Computed values

## AlBa₂BiO₆ in #225
DFT-HSE06 results
lattice parameter a: 8.100 angstrom
mass per unit volume: 7.582 g/cm3
avg. NN distance r_NN: 2.151 angstrom
mean nearest-neighbour (NN) distance of barium for a coordination number of 12: 2.865 angstrom

## As₂Ca₃P in #189, neutral Ca-site vacancy (V_{Ca}) (site 2 of 2), supercell size: 36 atoms, reference: pure elements
rev-vdW-DF2 results
remark: doubtful: it includes the strain energy of another functional's geometry
ΔE_f: 4.04 eV

## Mo₃S₃Se₅V in #156, substitutional Ti impurity at the Mo site (Ti_{Mo}) (site 1 of 3), substituted fraction x = 1/9
rVV10 results
mean density of states in a window of roughly ±0.4 eV centred on E_F: 0.390 states/eV per atom
spin polarization P close to the Fermi level: -14.47 %
largest local magnetic moment (spin contribution): 0.776 μ_B

## CGe₆Si₇ in #146, substitutional B impurity at the Si site (B_{Si}) (site 3 of 3), substituted fraction x = 1/14
DFT-r2SCAN results
lattice parameter a: 9.913 angstrom
c: 9.235 angstrom
average distance from the dopant site to its 4 nearest neighbors: 2.105 angstrom
relative change in mean atomic volume: -2.711 %

## RuPt in P4/mmm, (110) surface, 11.4 Å film
DFT-r2SCAN results
surface energy γ: 2.61 J/m2

## (100) Mo₈V surface in #139, 9.3 Å thick layer
AM05 results
remark: doubtful: it includes the strain energy of another functional's geometry
surface energy γ: 3.73 J/m2

## AlBa₂In₄Mg₃ in #115, substitutional Pb impurity at the In site (Pb_{In}) (site 3 of 3), substituted fraction x = 1/16
r2SCAN+rVV10+SOC results
remark: doubtful: it includes the strain energy of another functional's geometry
substitution energy E_sub: -0.25 eV

## CaPd₂Sn, slab cut parallel to the (001) plane, thickness: approx. 11 Å, indexing: ordered cell, substitution: Mg for outermost Ca
DFT (LDA) results
mean density of states in a window of roughly ±0.2 eV centred on E_F: 0.434 states/eV per atom